{"formula": "amorphous In-Zn-O with In:Zn = 1:3", "case": "O atom (bonded to 2 In and 2 Zn; 2.11 Å from the defect) at an O vacancy holding two H (charge +2; as one H on metal and a hydroxyl; the missing O was bonded to 1 In and 3 Zn; nearest metals Zn at 2.0 Å, Zn at 2.3 Å, Zn at 2.4 Å, In at 2.4 Å and Zn at 3.2 Å)", "xc": "r2SCAN", "remark": "not checked against measurements; a learned potential made the glass; without the cell's charged background, about 0.2 eV higher per unit of positive charge; with the core hole its sign may differ", "initial-state O 1s binding-energy shift (relative to its element's mean in the defect-free film) [eV]": 0.13, "initial-state O 1s binding-energy shift (relative to the same atom without the defect) [eV]": 0.14}
{"formula": "amorphous indium gallium zinc oxide with an atomic ratio of In:Ga:Zn = 2:1:1", "case": "O atom (bonded to 1 In, 1 Ga and 1 Zn; 2.67 Å from the defect) at interstitial H (charge +1; as a hydroxyl; nearest metals In at 2.6 Å, In at 2.8 Å, In at 2.8 Å, In at 3.0 Å and Ga at 3.1 Å)", "xc": "r2SCAN", "remark": "not checked against measurements; a learned potential made the glass; without the cell's charged background, about 0.2 eV higher per unit of positive charge; with the core hole its sign may differ", "initial-state O 1s binding-energy shift (relative to its element's mean in the defect-free film) [eV]": 0.12, "initial-state O 1s binding-energy shift (relative to the same atom without the defect) [eV]": 0.10}
{"formula": "amorphous form of InGaZnO4", "case": "O atom (bonded to 1 In, 1 Ga and 1 Zn; 3.30 Å from the defect) at an O vacancy (charge +2; the missing O was bonded to 2 In and 1 Zn; nearest metals Zn at 2.1 Å, In at 2.2 Å, In at 2.4 Å, Ga at 3.1 Å and Ga at 3.4 Å)", "xc": "r2SCAN", "remark": "not checked against measurements; a learned potential made the glass; without the cell's charged background, about 0.2 eV higher per unit of positive charge; with the core hole its sign may differ", "initial-state O 1s binding-energy shift (relative to its element's mean in the defect-free film) [eV]": -0.28, "initial-state O 1s binding-energy shift (relative to the same atom without the defect) [eV]": 0.45}
{"formula": "amorphous indium gallium zinc oxide with an atomic ratio of In:Ga:Zn = 5:1:3", "case": "O atom (bonded to 3 In and 1 Zn; 2.71 Å from the defect) at interstitial H (charge -1; as H on metal; nearest metals Zn at 1.7 Å, In at 1.7 Å, Zn at 2.5 Å, In at 3.1 Å and In at 3.3 Å)", "xc": "r2SCAN", "remark": "not checked against measurements; a learned potential made the glass; usually not the lowest form at this charge; without the cell's charged background, about 0.2 eV higher per unit of positive charge; with the core hole its sign may differ", "initial-state O 1s binding-energy shift (relative to its element's mean in the defect-free film) [eV]": -0.15, "initial-state O 1s binding-energy shift (relative to the same atom without the defect) [eV]": -0.22}
{"formula": "amorphous In-Ga-Zn oxide (In:Ga:Zn = 1:1:4)", "case": "O atom (bonded to 1 In, 1 Ga and 2 Zn; 3.05 Å from the defect) at interstitial H (charge -1; as H on metal; nearest metals Zn at 1.7 Å, Zn at 1.7 Å, In at 2.8 Å, Ga at 3.0 Å and Zn at 3.4 Å)", "xc": "r2SCAN", "remark": "not checked against measurements; a learned potential made the glass; usually not the lowest form at this charge; without the cell's charged background, about 0.2 eV higher per unit of positive charge; with the core hole its sign may differ", "initial-state O 1s binding-energy shift (relative to its element's mean in the defect-free film) [eV]": 0.42, "initial-state O 1s binding-energy shift (relative to the same atom without the defect) [eV]": -0.06}
{"formula": "amorphous In-Zn-O with In:Zn = 5:1", "case": "O atom (bonded to 3 In and 1 Zn; 3.64 Å from the defect) at an O vacancy (charge +2; the missing O was bonded to 4 In; nearest metals In at 2.1 Å, In at 2.2 Å, In at 2.3 Å, In at 2.3 Å and In at 3.4 Å)", "xc": "r2SCAN", "remark": "not checked against measurements; a learned potential made the glass; includes a lasting rearrangement of the glass; without the cell's charged background, about 0.2 eV higher per unit of positive charge; with the core hole its sign may differ", "initial-state O 1s binding-energy shift (relative to its element's mean in the defect-free film) [eV]": -0.19, "initial-state O 1s binding-energy shift (relative to the same atom without the defect) [eV]": 0.03}
{"formula": "amorphous indium gallium zinc oxide with an atomic ratio of In:Ga:Zn = 1:1:2", "case": "O atom (of a hydroxyl; neighbours Zn at 1.97 Å (which has 6 O), Ga at 2.17 Å (5 O), In at 2.22 Å (5 O); H at 1.000 Å; 1.0 Å from the defect) at interstitial H (charge -1; as a hydroxyl; nearest metals Zn at 2.5 Å, Zn at 2.5 Å, Zn at 2.6 Å, Ga at 2.7 Å and In at 2.8 Å)", "xc": "r2SCAN", "remark": "not checked against measurements; a learned potential made the glass; metals trap two of the electrons, and in HSE06 such forms are almost never as stable as charge +1; includes a lasting rearrangement of the glass; without the cell's charged background, about 0.2 eV higher per unit of positive charge; with the core hole its sign may differ", "initial-state O 1s binding-energy shift (relative to its element's mean in the defect-free film) [eV]": -0.27, "initial-state O 1s binding-energy shift (relative to the same atom without the defect) [eV]": 0.14}
{"formula": "amorphous indium gallium zinc oxide with an atomic ratio of In:Ga:Zn = 2:2:1", "case": "O atom (bonded to 3 In and 1 Ga; 3.67 Å from the defect) at interstitial H (charge -1; as a hydroxyl; nearest metals Zn at 2.4 Å, Zn at 2.5 Å, In at 2.8 Å, In at 2.9 Å and In at 2.9 Å)", "xc": "r2SCAN", "remark": "not checked against measurements; a learned potential made the glass; metals trap two of the electrons, and in HSE06 such forms are almost never as stable as charge +1; includes a lasting rearrangement of the glass; without the cell's charged background, about 0.2 eV higher per unit of positive charge; with the core hole its sign may differ", "initial-state O 1s binding-energy shift (relative to its element's mean in the defect-free film) [eV]": -0.07, "initial-state O 1s binding-energy shift (relative to the same atom without the defect) [eV]": -0.27}
{"formula": "amorphous Ga-Zn-O with Ga:Zn = 5:1", "case": "O atom (bonded to 2 Ga and 1 Zn; 3.77 Å from the defect) at an O vacancy holding two H (charge +2; as one H on metal and a hydroxyl; the missing O was bonded to 3 Ga; nearest metals Ga at 1.8 Å, Ga at 1.9 Å, Ga at 2.2 Å, Ga at 3.4 Å and Ga at 3.7 Å)", "xc": "r2SCAN", "remark": "not checked against measurements; a learned potential made the glass; without the cell's charged background, about 0.2 eV higher per unit of positive charge; with the core hole its sign may differ", "initial-state O 1s binding-energy shift (relative to its element's mean in the defect-free film) [eV]": 0.23, "initial-state O 1s binding-energy shift (relative to the same atom without the defect) [eV]": 0.05}
{"formula": "amorphous In-Ga-Zn oxide (In:Ga:Zn = 5:1:6)", "case": "O atom (bonded to 2 In and 2 Zn; 3.57 Å from the defect) at interstitial H (charge -1; as H on metal; nearest metals Ga at 1.6 Å, Ga at 2.4 Å, Zn at 2.4 Å, Zn at 2.9 Å and In at 3.2 Å)", "xc": "r2SCAN", "remark": "not checked against measurements; a learned potential made the glass; usually not the lowest form at this charge; without the cell's charged background, about 0.2 eV higher per unit of positive charge; with the core hole its sign may differ", "initial-state O 1s binding-energy shift (relative to its element's mean in the defect-free film) [eV]": -0.04, "initial-state O 1s binding-energy shift (relative to the same atom without the defect) [eV]": 0.23}
{"formula": "amorphous In-Ga-Zn oxide (In:Ga:Zn = 4:1:1)", "case": "O atom (bonded to 2 In and 1 Zn; 3.72 Å from the defect) at an O vacancy holding two H (charge +2; as one H on metal and a hydroxyl; the missing O was bonded to 3 In and 1 Zn; nearest metals Zn at 1.9 Å, In at 2.1 Å, In at 2.2 Å, In at 2.4 Å and In at 3.6 Å)", "xc": "r2SCAN", "remark": "not checked against measurements; a learned potential made the glass; without the cell's charged background, about 0.2 eV higher per unit of positive charge; with the core hole its sign may differ", "initial-state O 1s binding-energy shift (relative to its element's mean in the defect-free film) [eV]": -0.03, "initial-state O 1s binding-energy shift (relative to the same atom without the defect) [eV]": 0.09}
{"formula": "amorphous Ga-Zn-O with Ga:Zn = 1:1", "case": "O atom (bonded to 1 Ga and 3 Zn; 3.87 Å from the defect) at interstitial H (charge -1; as H on metal; nearest metals Zn at 1.7 Å, Zn at 1.8 Å, Ga at 2.5 Å, Zn at 3.1 Å and Ga at 3.3 Å)", "xc": "r2SCAN", "remark": "not checked against measurements; a learned potential made the glass; usually not the lowest form at this charge; without the cell's charged background, about 0.2 eV higher per unit of positive charge; with the core hole its sign may differ", "initial-state O 1s binding-energy shift (relative to its element's mean in the defect-free film) [eV]": -0.04, "initial-state O 1s binding-energy shift (relative to the same atom without the defect) [eV]": -0.18}
{"formula": "amorphous indium gallium zinc oxide with an atomic ratio of In:Ga:Zn = 1:3:6", "case": "O atom (bonded to 1 In and 3 Zn; 3.33 Å from the defect) at an O vacancy (charge 0; the missing O was bonded to 4 Zn; nearest metals Zn at 1.6 Å, Zn at 1.7 Å, Zn at 1.8 Å, Zn at 1.9 Å and Zn at 2.7 Å)", "xc": "r2SCAN", "remark": "not checked against measurements; a learned potential made the glass; with the core hole its sign may differ", "initial-state O 1s binding-energy shift (relative to its element's mean in the defect-free film) [eV]": 0.23, "initial-state O 1s binding-energy shift (relative to the same atom without the defect) [eV]": -0.01}
{"formula": "amorphous In-Ga-O with In:Ga = 1:2", "case": "O atom (bonded to 2 In and 1 Ga; to 2 In and 2 Ga without the defect; 2.52 Å from the defect) at an O vacancy (charge +2; the missing O was bonded to 1 In and 2 Ga; nearest metals Ga at 1.7 Å, Ga at 1.9 Å, In at 2.2 Å, In at 3.2 Å and Ga at 3.5 Å)", "xc": "r2SCAN", "remark": "not checked against measurements; a learned potential made the glass; without the cell's charged background, about 0.2 eV higher per unit of positive charge; with the core hole its sign may differ", "initial-state O 1s binding-energy shift (relative to its element's mean in the defect-free film) [eV]": 0.43, "initial-state O 1s binding-energy shift (relative to the same atom without the defect) [eV]": 0.42}
{"formula": "amorphous In-Zn oxide (In:Zn = 1:1)", "case": "O atom (bonded to 2 In and 2 Zn; 2.87 Å from the defect) at an O vacancy (charge 0; the missing O was bonded to 3 In and 1 Zn; nearest metals Zn at 1.9 Å, In at 2.1 Å, In at 2.2 Å, In at 2.7 Å and Zn at 3.3 Å)", "xc": "r2SCAN", "remark": "not checked against measurements; a learned potential made the glass; the structure isn't a minimum in HSE06; it may ionize in a larger cell; with the core hole its sign may differ", "initial-state O 1s binding-energy shift (relative to its element's mean in the defect-free film) [eV]": 0.32, "initial-state O 1s binding-energy shift (relative to the same atom without the defect) [eV]": 0.31}
{"formula": "amorphous indium gallium zinc oxide with an atomic ratio of In:Ga:Zn = 3:1:2", "case": "O atom (bonded to 3 In and 1 Ga; 2.97 Å from the defect) at an O vacancy holding one H (charge -1; as H on metal; the missing O was bonded to 3 In; nearest metals In at 1.5 Å, In at 2.2 Å, Ga at 2.5 Å, In at 2.7 Å and In at 3.5 Å)", "xc": "r2SCAN", "remark": "not checked against measurements; a learned potential made the glass; it may ionize in a larger cell; metals trap two of the electrons, and in HSE06 such forms are almost never as stable as charge +1; includes a lasting rearrangement of the glass; without the cell's charged background, about 0.2 eV higher per unit of positive charge; with the core hole its sign may differ", "initial-state O 1s binding-energy shift (relative to its element's mean in the defect-free film) [eV]": 0.31, "initial-state O 1s binding-energy shift (relative to the same atom without the defect) [eV]": -0.14}